| Compound | Space group | Functional | Result |
|---|---|---|---|
| MgMnBrCl3 | Cc | r2SCAN+U+rVV10 | theoretical VBM–CBM gap 4.23 eV |
| manganese iron fluoride (MnFeF4) | Pm | r2SCAN+U | E_form -2.70 eV atom⁻¹ |
| Mn3Ni4Cu2Al3 | Immm | PBE | largest site-resolved magnetic moment 3.30 μ_B; net magnetization 0.91 T; Fermi-level spin polarization magnitude 24 %; energy of the lowest non-ferromagnetic order relative to the ferromagnetic state 72 meV per magnetic atom |
| strontium dysprosium gallium oxide (Sr18Dy7Ga5O36) | P-3 | HSE06 | average volume per atom 14.4 Å^3/atom |
| cesium scandium chromium sulfide (CsScCr2S5) | C2/m | PBE | ρ_calc 3.83 g/cm³; energy relative to the most stable decomposition products 15 meV atom⁻¹; atomization energy per atom 4.32 eV atom⁻¹ |
| tantalum cobalt boride (TaCoB3) | Cmcm | PBE | ρ_calc 10.36 g/cm³; energy relative to the most stable decomposition products -8 meV atom⁻¹; atomization energy per atom 6.95 eV atom⁻¹; density of states at the Fermi level 0.26 per eV per atom |
| lithium manganese zinc carbide (LiMn6ZnC2) | Imm2 | r2SCAN | largest site-resolved magnetic moment 3.14 μ_B; net magnetization 0.00 T; Fermi-level spin polarization magnitude 0.0 %; energy of the lowest non-ferromagnetic order relative to the ferromagnetic state -15.8 meV per magnetic atom |
| aluminum tin selenide (Al2SnSe4) | Cccm | r2SCAN+rVV10 | ρ_calc 4.57 g/cm³; energy relative to the most stable decomposition products 27 meV atom⁻¹; atomization energy per atom 3.94 eV atom⁻¹ |